Calculations on orthorhombic AlB4N5 (Imm2) with PET-OMat-S+D3(BJ) (machine-learned potential) yield a Debye temperature Θ_D from the average sound velocity of 1510 K.
Calculations on cubic GaCuLaSc (F-43m) with PBEsol yield a Debye temperature Θ_D from the average sound velocity of 210.8 K.